At the DFT (PBEsol) level, a neutral native Ta interstitial in TaTi₅C₅ [P1̄] (33-atom supercell) shows a density of states within about 0.4 eV of the Fermi energy of 0.322 states/eV per atom. At the DFT (PBEsol) level, a substitutional Si impurity at the Al site (next to 1 Ni and 7 Ru) in Al₇NiRu₆ [R3̄] (sublattice concentration 1/14) shows a substitutional energy of -0.59 eV. At the EV93 level, the AlZnCa(100) surface [Imm2] (4.5 Å thick) shows a calculated bandgap of 0.00 eV. At the HSE06 hybrid DFT level, the (001) surface of CaCo4Sn6 [I-42m] (9.3 Å film) shows a WF of 4.51 eV. According to r2SCAN meta-GGA, TiHfC₂ [Pmmn] has a density of states within about 0.2 eV of the Fermi energy of 0.129 states/eV per atom. According to MS-B86bl, Si substituting for B (site 3 of 5) in AlB5N6 [P3m1] (20% Si) (remark: doubtful) has a net magnetic moment of the simulation cell (spin only) of 0.091 μB and a maximum atom-resolved spin moment of 0.015 μB. According to r²SCAN+rVV10, a neutral vacant Mo site in MoGeO₄ [I4₁md] (24-atom simulation cell, with respect to the elemental phases) (remark: doubtful: it includes the strain energy of another functional's geometry) has a ΔE_f of 5.23 eV. At the AM05 level, the W₂TaHfSi₂(110) surface [Fmm2] (8.7 Å thick) shows a density of states within about 0.2 eV of the Fermi energy of 0.792 states/eV per atom. At the DFT (PBEsol) level, neutral Se on the In site (site 7 of 8) in a sheet of In₈Te₂Se₃S₃ (32-atom simulation cell, with respect to the elemental phases) (remark: doubtful: the cell, or its vacuum, may be too small for this result) shows a ΔE_f of 1.82 eV. At the r2SCAN meta-GGA level, a substitutional Al impurity at the Sn site in SnZrS₂Se₂ [Cc] (sublattice concentration 1/4) shows a substitutional energy of -0.70 eV. According to N12, Ca substituting for Y in M'-YTaO4 [P2/c] (1 in 4) has a net magnetic moment of the simulation cell (spin only) of 0.944 μB and a maximum atom-resolved spin moment of 0.065 μB. At the r2SCAN meta-GGA level, Mn₃Hf₂Ge₄ [Fmmm] shows a density of states within about 0.4 eV of the Fermi energy of 0.341 states/eV per atom, a near-E_F spin polarization of 12.66 % and a maximum atom-resolved spin moment of 2.496 μB. At the HSE06 hybrid DFT level, AlInPd₄La₂ [P3̄m1] shows a density of states within about 0.2 eV of the Fermi energy of 0.387 states/eV per atom. According to DFT (PBEsol), the Al₃InP₄(010) surface [Cm] (9.8 Å thick) has a calculated minimum direct energy gap of 1.823 eV. At the PET-OMat-S (machine-learned potential) level, CsMnInCl6 [P312] (remark: without LO-TO splitting) shows a top zone-centre optical mode of 254 cm⁻¹. At the vdW-DF2 level, Si substituting for Sb in PoSbI [C2/m] (1 in 12) (remark: doubtful: it includes the strain energy of another functional's geometry) shows a substitutional energy of 1.21 eV.